First-principles data

At the PET-OMAD-S (machine-learned potential) level, LiMg$_{2}$Pt in Fm-3m, #225 (+2% biaxial strain in the (111) plane) shows a wavenumber of the lowest-lying optical phonon at the Brillouin zone centre (negative if imaginary) of 136.6 cm-1.
According to DFT-PBEsol, Al$_{2}$NbNi in I-4m2, #119 (+1.5% biaxial strain in the (001) plane) has a wavenumber of the lowest-lying optical phonon at the Brillouin zone centre (negative if imaginary) of 125.5 cm-1.
According to MACE-MPA-0 (machine-learned potential), ordered Sn$_{0.5}$Ge$_{0.5}$Se$_{2}$ in Cmmm, #65 has a wavenumber of the lowest-lying optical phonon at the Brillouin zone centre (negative if imaginary) of -57.98 cm-1.
At the MACE-MPA-0+D3(BJ) (machine-learned potential) level, ordered GaTe$_{0.5}$Se$_{0.5}$ in P3m1, #156 (+1.6% biaxial strain in the (0001) plane) shows a wavenumber of the lowest-lying optical phonon at the Brillouin zone centre (negative if imaginary) of 24.04 cm-1.
At the DFT (r2SCAN) level, geikielite (MgO$_{3}$Ti) shows a wavenumber of the lowest-lying optical phonon at the Brillouin zone centre (negative if imaginary) of 227.1 cm-1.
According to PET-OMat-S (machine-learned potential), AsB$_{3}$PSb in P3m1, #156 has a wavenumber of the lowest-lying optical phonon at the Brillouin zone centre (negative if imaginary) of 102.8 cm-1.
According to revPBE, tetragonal Si$_{2}$W (-1.5% biaxial strain in the (100) plane) has a wavenumber of the lowest-lying optical phonon at the Brillouin zone centre (negative if imaginary) of 258.4 cm-1.
According to SevenNet-l3i5 (machine-learned potential), ordered In$_{1.5}$Ga$_{0.5}$NAs in R3m, #160 has a wavenumber of the lowest-lying optical phonon at the Brillouin zone centre (negative if imaginary) of 20.33 cm-1.
According to MACE-MPA-0 (machine-learned potential), AuCuZn2Si2 in F222 has a wavenumber of the lowest-lying optical phonon at the Brillouin zone centre (negative if imaginary) of 30.98 cm-1.
At the PET-OMat-S (machine-learned potential) level, ordered Sn$_{0.0625}$Ge$_{0.0625}$Si$_{0.875}$ in P-42m, #111 shows a wavenumber of the lowest-lying optical phonon at the Brillouin zone centre (negative if imaginary) of 87.07 cm-1.
According to DFT-PBE, wurtzite GaP in P6$_{3}$mc, #186 has a wavenumber of the lowest-lying optical phonon at the Brillouin zone centre (negative if imaginary) of 77.25 cm-1.
At the DFT-PBE level, O$_{3}$SrTi in P4mm, #99 shows a wavenumber of the lowest-lying optical phonon at the Brillouin zone centre (negative if imaginary) of -65.47 cm-1.
At the PET-MAD-S 1.6+D3(BJ) (machine-learned potential) level, PtSiZr in F-43m, #216 (-1.5% biaxial strain in the (001) plane, other dimensions held) shows a wavenumber of the lowest-lying optical phonon at the Brillouin zone centre (negative if imaginary) of 234.1 cm-1.
According to DFT-PBEsol, ordered CdTe$_{0.25}$S$_{0.75}$ in P-43m, #215 (+2.4% uniaxial strain along [111], other dimensions held) has a wavenumber of the lowest-lying optical phonon at the Brillouin zone centre (negative if imaginary) of 47.82 cm-1.
At the GFN1-xTB (tight binding) level, InN in F-43m, #216 (-1% uniaxial strain along [111]) shows a wavenumber of the lowest-lying optical phonon at the Brillouin zone centre (negative if imaginary) of 426.0 cm-1.
At the SevenNet-l3i5 (machine-learned potential) level, In4Al2N3Sb3 in Cm shows a wavenumber of the lowest-lying optical phonon at the Brillouin zone centre (negative if imaginary) of 23.19 cm-1.
According to PET-OMAD-S (machine-learned potential), MoN$_{2}$Ta in P-3m1, #164 has a wavenumber of the lowest-lying optical phonon at the Brillouin zone centre (negative if imaginary) of 156.3 cm-1.
According to DFT (r2SCAN), Cu4ICl3 in P-43m has a wavenumber of the lowest-lying optical phonon at the Brillouin zone centre (negative if imaginary) of 43.91 cm-1.
At the PET-OMat-S+D3(BJ) (machine-learned potential) level, InSbSeTe$_{2}$ in R3m, #160 shows a wavenumber of the lowest-lying optical phonon at the Brillouin zone centre (negative if imaginary) of 42.56 cm-1.
According to DFT-PBE, a free-standing 2D crystal of HfS$_{2}$ (+1.5% uniaxial strain in its plane, at right angles to a shortest lattice vector) has a wavenumber of the lowest-lying optical phonon at the Brillouin zone centre (negative if imaginary) of 139.6 cm-1.
According to DFT-PBE, Cd$_{2}$O$_{7}$Sb$_{2}$ in C2/m, #12 has a wavenumber of the lowest-lying optical phonon at the Brillouin zone centre (negative if imaginary) of 69.86 cm-1.
At the DFT-PBE level, ordered Mg$_{0.75}$Zn$_{0.25}$Se in Cm, #8 shows a wavenumber of the lowest-lying optical phonon at the Brillouin zone centre (negative if imaginary) of 54.77 cm-1, a mean electronic dielectric constant ε$_{∞}$ of 5.201 and a zero-frequency electronic refractive index (directional average) of 2.281.
According to PET-OMAD-S (machine-learned potential), C$_{3}$Nb$_{2}$Ta in I4/mmm, #139 has a wavenumber of the lowest-lying optical phonon at the Brillouin zone centre (negative if imaginary) of 112.2 cm-1.
According to PBE+D3(BJ), rock-salt ClLi in Fm-3m, #225 (-1% biaxial strain in the (001) plane) has a wavenumber of the lowest-lying optical phonon at the Brillouin zone centre (negative if imaginary) of 205.0 cm-1.
At the DFT (r2SCAN) level, BaCdBiF in P4/nmm shows a wavenumber of the lowest-lying optical phonon at the Brillouin zone centre (negative if imaginary) of 34.96 cm-1.
According to DFT-PBEsol, ordered Mg$_{0.5}$Zn$_{0.5}$Se in R3m, #160 has a wavenumber of the lowest-lying optical phonon at the Brillouin zone centre (negative if imaginary) of 49.69 cm-1.
At the DFT-PBE level, Lu in P6$_{3}$/mmc, #194 shows a wavenumber of the lowest-lying optical phonon at the Brillouin zone centre (negative if imaginary) of 69.16 cm-1.
At the PET-OMAD-S (machine-learned potential) level, a sheet of SnSb2S2Te2 (-1% biaxial strain in its plane) shows a wavenumber of the lowest-lying optical phonon at the Brillouin zone centre (negative if imaginary) of 24.94 cm-1.
According to LAK, half-Heusler HfNiSi has a wavenumber of the lowest-lying optical phonon at the Brillouin zone centre (negative if imaginary) of 240.1 cm-1.
According to PET-OMAD-S (machine-learned potential), hexagonal La$_{2}$O$_{3}$ (+2.25% shear strain between [1-100] and [11-20]) has a wavenumber of the lowest-lying optical phonon at the Brillouin zone centre (negative if imaginary) of 115.7 cm-1.
At the GFN1-xTB (tight binding) level, 2H-WSe2 in P63/mmc (-1.6% uniaxial strain along [1-100]) shows a wavenumber of the lowest-lying optical phonon at the Brillouin zone centre (negative if imaginary) of 23.34 cm-1.
According to DFT-PBEsol, ilmenite-type ZnSiO3 in R-3 has a wavenumber of the lowest-lying optical phonon at the Brillouin zone centre (negative if imaginary) of 140.9 cm-1, a mean electronic dielectric constant ε$_{∞}$ of 3.853, a zero-frequency electronic refractive index (directional average) of 1.963 and an extraordinary minus ordinary refractive index of 0.030. As measured, ZnSiO3 (amorphous) has a refractive index of 1.65 (at 589 nm).